Calculated properties

[HSE06 on r2SCAN geometries] amorphous InGaZnO4 of low density (5.24 g/cm³), In atom (neighbours O at 2.02, 2.05, 2.06 and 2.14 Å; nearest metal Zn at 3.15 Å; 2.72 Å from the defect) at interstitial H (charge 0; as H on metal; nearest metals Zn at 1.8 Å, In at 2.4 Å, Zn at 2.6 Å, In at 2.7 Å and Zn at 2.8 Å) (remark: a learned potential made the glass; the structure isn't a minimum in HSE06; this method's Ga and In couplings were 30 to 70% too small in two measured radicals; the isotropic part lacks core polarization; this form is never the stable one in HSE06): ¹¹⁵In isotropic hyperfine coupling constant = -96.0 MHz, ¹¹⁵In hyperfine coupling tensor principal component (smallest in magnitude) = -93.0 MHz, A_mid(¹¹⁵In) (hyperfine principal value of intermediate magnitude) = -96.0 MHz, principal ¹¹⁵In hyperfine coupling constant of greatest magnitude = -98.0 MHz
[PBEsol ΔSCF on r2SCAN+rVV10 geometries] amorphous SiO2 with 4.1 OH groups/nm², Cl atom (bonded to Al; accepting an H bond from O; one of 3 alike) of intact adsorbed AlCl3, coverage 0.69 per nm² (remark: its lab check passed, but had no case like this; one small patch, and a learned potential made the glass; the surface is metastable, as it has a lower form): Cl 2p3/2 BE (vs. E_vac of the adsorbate-free surface, one-point calibration to experiment) = 205.13 eV
[optB88-vdW//rev-vdW-DF2] reaction RuO(MeCp)* → Ru(MeCp)* + O* on Ru(0001) (remark: the same calculation in rev-vdW-DF2 missed its lab check): barrier height from the adsorbed reactant to the transition state = 0.15 eV
[HISS] diamond cubic Si (Fd-3m), Pt on Si's site next to Sn on Si's site, net spin 0 μB at charge 0 and 1 μB at charge -1 (remark: the spin is unsure; such values missed their lab check): 0 K emission peak width (FWHM) for capture of a CBM electron by the 0 charge state = 0.11 eV, 0 K emission peak width (FWHM) for capture of a VBM hole by the -1 charge state = 0.12 eV
[r2SCAN+rVV10] clean m-HfO2(-111) surface with an adsorbed Ru_5 cluster, lowest form found, unreacted with the surface (remark: this method missed its lab check; rests on an intact structure that is metastable against reacting with the surface): binding energy per atom relative to isolated adatoms (positive = bound) = 1.74 eV, detachment energy of one atom to an isolated adatom = 2.66 eV
[ωB97M-V without VV10//ωB97X-D3(BJ)] gaseous IrF2Cl, name: chlorodifluoroiridium (remark: not checked against measurements): mean electronic polarisability at zero frequency = 7.75 Å^3
[HSE06 on r2SCAN geometries] amorphous In-Ga-Zn oxide (In:Ga:Zn = 1:3:2), O atom (bonded to 2 In and 1 Ga at 1.82 to 2.09 Å), defect-free, quenched sample 3 (remark: such values missed their lab check; a learned potential made the glass): ¹⁷O QCC (C_Q) = 4.57 MHz
[PBEsol on r2SCAN+rVV10 geometries] substrate-free alpha-Al2O3 film (R-3c corundum) with (01-12) orientation and 14 layers of cations, indexed on a 4.8 × 4.8 × 13.0 Å cell, bare (remark: not checked against measurements): specific surface energy (mean of both faces) = 1.83 J m-2, energy relative to the bulk α (corundum, R-3c) phase = 198.7 meV per cation, size of the vacuum-level shift from one face to the other = 0.00 eV